[PBE0-D3(BJ) on r²SCAN+rVV10 geometries] borophosphosilicate glass with three B and two P to 14 Si (modelled as Si28B6P4O75), reaction Si-O + HCl → Si-Cl + H-O of one molecule with one Si-O bond, at one 1.6 Å bond picked as typical, with the attacked Si bonded to 4 O, and the leaving O to 2 Si at an angle of 138° to the bond (remark: not checked against measurements; the glass is a bond-switching model): encounter complex energy relative to the infinitely separated molecule and glass = -0.39 eV
[r²SCAN on r²SCAN+rVV10 geometries] Si40C44H60 model of a-SiC:H at 42 at% H, reaction Si-H + CH3OH → Si-OCH3 + H2 of one molecule with one Si-H bond, for one typical Si–H bond of length 1.49 Å, with Si bound to 1 H and 3 C and the departing H bound to 1 Si (remark: not checked against measurements; the glass is a bond-switching model): encounter complex energy relative to the infinitely separated molecule and glass = 0.98 eV
[rev-vdW-DF2 on r²SCAN+rVV10 geometries] amorphous MgSiO3, reaction Mg-O + NH3 → Mg-NH2 + H-O of one molecule with one Mg-O bond, at one 1.96 Å bond picked as typical, with the attacked Mg bonded to 4 O, and the leaving O to 1 Si and 3 Mg at angles of 90°, 95° and 156° to the bond (remark: not checked against measurements; a learned potential made the glass; other bonds change too; the search is unsure in glasses with a metal): encounter complex energy relative to the infinitely separated molecule and glass = 0.88 eV
[r²SCAN on r²SCAN+rVV10 geometries] amorphous InGaZnO4, reaction In-O + NH3 → In-NH2 + H-O of one molecule with one In-O bond, at one 2.27 Å bond picked for a low product, with the attacked In bonded to 5 O, and the leaving O to 1 Ga, 2 Zn and 1 In at angles of 90°, 95° and 118° to the bond (remark: not checked against measurements; a learned potential made the glass; other bonds change too; the search is unsure in glasses with a metal; includes a lasting rearrangement of the glass): encounter complex energy relative to the infinitely separated molecule and glass = 0.08 eV
[r²SCAN on r²SCAN+rVV10 geometries] amorphous Si46N32C26H28 (SiCN:H, [H] = 21 at.%), reaction Si-C + H2 → Si-H + H-C of one molecule with one Si-C bond, scission of a representative 1.9 Å bond, with 3 N and 1 C around the attacked silicon and 1 H and 3 Si around the leaving carbon, whose other bonds lie 87°, 123° and 136° from it (remark: not checked against measurements; the glass is a bond-switching model; this glass's gap and easiest reactions may be those of defects): encounter complex energy relative to the infinitely separated molecule and glass = 0.24 eV
[r²SCAN on r²SCAN+rVV10 geometries] amorphous Hf2Si2O5N2, reaction Si-N + HCl → Si-Cl + H-N of one molecule with one Si-N bond, at one 1.72 Å bond picked as typical, with the attacked Si bonded to 2 O and 2 N, and the leaving N to 3 Si at angles of 109° and 128° to the bond (remark: not checked against measurements; a learned potential made the glass; other bonds change too; the search is unsure in glasses with a metal): encounter complex energy relative to the infinitely separated molecule and glass = 2.26 eV
[rev-vdW-DF2 on r²SCAN+rVV10 geometries] amorphous SiOₓ with x = 1.75 (modelled as Si40O70), reaction Si-Si + HCl → Si-Cl + H-Si of one molecule with one Si-Si bond, at one 2.34 Å bond picked as typical, with the attacked Si bonded to 3 O and 1 Si, and the leaving Si to 3 O and 1 Si at angles of 102°, 115° and 120° to the bond (remark: not checked against measurements; the glass is a bond-switching model): encounter complex energy relative to the infinitely separated molecule and glass = -0.15 eV
[r²SCAN+rVV10] amorphous silicon oxyfluoride (SiOF) whose F atomic fraction is 7% (represented by Si36F8O68), reaction Si-O + H2S → Si-SH + H-O of one molecule with one Si-O bond, for one representative 1.61 Å Si–O bond, attacked Si coordinated by 4 O, leaving O by 2 Si, Si–O–Si angle 168° (remark: not checked against measurements; the glass is a bond-switching model): encounter complex energy relative to the infinitely separated molecule and glass = 0.12 eV